Calculations on Ba2Mn2OSe2F2 (I4/mmm, #139) with r2SCAN yield a first moment of the normalized barium partial phonon density of states of 102 cm^-1, a first moment of the normalized manganese partial phonon density of states of 142 cm^-1, a first moment of the normalized oxygen partial phonon density of states of 307 cm^-1, a first moment of the normalized selenium partial phonon density of states of 124 cm^-1 and a first moment of the normalized fluorine partial phonon density of states of 232 cm^-1. Calculations on FePd5 (Cmmm) with r2SCAN yield a first moment of the normalized iron partial phonon density of states of 156 cm^-1 and a first moment of the normalized palladium partial phonon density of states of 146 cm^-1. Calculations on SnGe2O6 (C2/c, #15) with r2SCAN yield a first moment of the normalized tin partial phonon density of states of 206 cm^-1, a first moment of the normalized germanium partial phonon density of states of 303 cm^-1 and a first moment of the normalized oxygen partial phonon density of states of 481 cm^-1. Calculations on MnIn2F8 (C2/m, #12) with r²SCAN+U yield a first moment of the normalized manganese partial phonon density of states of 206 cm^-1, a first moment of the normalized indium partial phonon density of states of 179 cm^-1 and a first moment of the normalized fluorine partial phonon density of states of 287 cm^-1. Calculations on AgScSeS (Cm, #8) with r2SCAN yield a first moment of the normalized silver partial phonon density of states of 62 cm^-1, a first moment of the normalized scandium partial phonon density of states of 195 cm^-1, a first moment of the normalized selenium partial phonon density of states of 141 cm^-1 and a first moment of the normalized sulfur partial phonon density of states of 226 cm^-1. Calculations on Cd2ZnTe2Se (Cmc2_1, #36) with r²SCAN+rVV10 yield a first moment of the normalized cadmium partial phonon density of states of 96 cm^-1, a first moment of the normalized zinc partial phonon density of states of 139 cm^-1, a first moment of the normalized tellurium partial phonon density of states of 111 cm^-1 and a first moment of the normalized selenium partial phonon density of states of 151 cm^-1. Calculations on SrAg5 (P6/mmm, #191) with r2SCAN yield a first moment of the normalized strontium partial phonon density of states of 88 cm^-1 and a first moment of the normalized silver partial phonon density of states of 101 cm^-1. Calculations on SrZr4N6 (Cmcm, #63) with r2SCAN yield a first moment of the normalized strontium partial phonon density of states of 155 cm^-1, a first moment of the normalized zirconium partial phonon density of states of 208 cm^-1 and a first moment of the normalized nitrogen partial phonon density of states of 475 cm^-1. Calculations on TlCuSe (P4/nmm, #129) with r²SCAN+rVV10 yield an average phonon frequency of 84 cm^-1, a Debye temperature from the mean lattice vibrational frequency of 161 K, a largest frequency gap in the phonon band structure of 9 cm^-1, a vibrational zero-point energy of 15.6 meV atom⁻¹ and a specific heat capacity at constant volume cV (T = 298 K) of 0.212 J/(g K). Calculations on matlockite-type LaOCl with r2SCAN yield a first moment of the normalized lanthanum partial phonon density of states of 136 cm^-1, a first moment of the normalized oxygen partial phonon density of states of 375 cm^-1 and a first moment of the normalized chlorine partial phonon density of states of 154 cm^-1. With r²SCAN+rVV10, we obtain for antarcticite (CaCl2·6H2O) a first moment of the normalized calcium partial phonon density of states of 200 cm^-1, a first moment of the normalized oxygen partial phonon density of states of 383 cm^-1, a first moment of the normalized hydrogen partial phonon density of states of 1652 cm^-1 and a first moment of the normalized chlorine partial phonon density of states of 132 cm^-1. Calculations on La3PtO7 (Cmcm, #63) with r2SCAN yield an average phonon frequency of 288 cm^-1, a Debye temperature from the mean lattice vibrational frequency of 552 K, a largest frequency gap in the phonon band structure of 0 cm^-1, a vibrational zero-point energy of 53.5 meV atom⁻¹ and a specific heat capacity at constant volume cV (T = 298 K) of 0.314 J/(g K). With r²SCAN+rVV10, we obtain for ordered Mg0.5Cd0.5SnAs2 (I-4, #82) a first moment of the normalized magnesium partial phonon density of states of 244 cm^-1, a first moment of the normalized cadmium partial phonon density of states of 99 cm^-1, a first moment of the normalized tin partial phonon density of states of 134 cm^-1 and a first moment of the normalized arsenic partial phonon density of states of 165 cm^-1. Calculations on Tb2Co2I (P63/mmc) with r2SCAN yield a first moment of the normalized terbium partial phonon density of states of 90 cm^-1, a first moment of the normalized cobalt partial phonon density of states of 175 cm^-1 and a first moment of the normalized iodine partial phonon density of states of 82 cm^-1. Calculations on Mg2GeO4 (Imma, #74) with r2SCAN yield a first moment of the normalized magnesium partial phonon density of states of 360 cm^-1, a first moment of the normalized germanium partial phonon density of states of 275 cm^-1 and a first moment of the normalized oxygen partial phonon density of states of 488 cm^-1. With r2SCAN, we obtain for CoP2 (P2_1/c, #14) a first moment of the normalized cobalt partial phonon density of states of 288 cm^-1 and a first moment of the normalized phosphorus partial phonon density of states of 347 cm^-1. Calculations on Cu2ZnSiTeS3 (Cm, #8) with r2SCAN yield a first moment of the normalized copper partial phonon density of states of 118 cm^-1, a first moment of the normalized zinc partial phonon density of states of 136 cm^-1, a first moment of the normalized silicon partial phonon density of states of 357 cm^-1, a first moment of the normalized tellurium partial phonon density of states of 129 cm^-1 and a first moment of the normalized sulfur partial phonon density of states of 272 cm^-1. Calculations on ordered Mg0.125Zn0.875O (Cm, #8) with r2SCAN yield a first moment of the normalized magnesium partial phonon density of states of 358 cm^-1, a first moment of the normalized zinc partial phonon density of states of 185 cm^-1 and a first moment of the normalized oxygen partial phonon density of states of 451 cm^-1. With r2SCAN, we obtain for Na2MgCl4 (Pbam, #55) a first moment of the normalized sodium partial phonon density of states of 144 cm^-1, a first moment of the normalized magnesium partial phonon density of states of 230 cm^-1 and a first moment of the normalized chlorine partial phonon density of states of 158 cm^-1. Calculations on WO3 (P2_12_12_1, #19) with r2SCAN yield a first moment of the normalized tungsten partial phonon density of states of 204 cm^-1 and a first moment of the normalized oxygen partial phonon density of states of 472 cm^-1. Calculations on K2Na(NH2)3 (P4_2/m, #84) with r2SCAN yield a first moment of the normalized potassium partial phonon density of states of 111 cm^-1, a first moment of the normalized sodium partial phonon density of states of 198 cm^-1, a first moment of the normalized nitrogen partial phonon density of states of 368 cm^-1 and a first moment of the normalized hydrogen partial phonon density of states of 1520 cm^-1. With r²SCAN+rVV10, we obtain for Bi2Te (P-3m1, #164) a first moment of the normalized bismuth partial phonon density of states of 72 cm^-1 and a first moment of the normalized tellurium partial phonon density of states of 87 cm^-1. Calculations on AgMg2GaTe4 (I-42m) with r²SCAN+rVV10 yield a first moment of the normalized silver partial phonon density of states of 75 cm^-1, a first moment of the normalized magnesium partial phonon density of states of 231 cm^-1, a first moment of the normalized gallium partial phonon density of states of 162 cm^-1 and a first moment of the normalized tellurium partial phonon density of states of 103 cm^-1. Calculations on Sc2Zr5O13 (R3, #146) with r2SCAN yield a first moment of the normalized scandium partial phonon density of states of 256 cm^-1, a first moment of the normalized zirconium partial phonon density of states of 219 cm^-1 and a first moment of the normalized oxygen partial phonon density of states of 442 cm^-1.